Calculated properties

RuO₂ deposited on GaN(0001) / r2SCAN with HSE06 band edges (remark: this method failed its lab check) / electron Schottky barrier: 0.99 eV / hole Schottky barrier: 2.16 eV
ErSb deposited on α-Ga₂O₃(0001) / r2SCAN with HSE06 band edges (remark: this method failed its lab check; 4f levels left out) / electron Schottky barrier: -0.12 eV / hole Schottky barrier: 4.75 eV